According to DFT (PBEsol), CIn (Fm-3m, No. 225) has a bulk modulus of 144 GPa.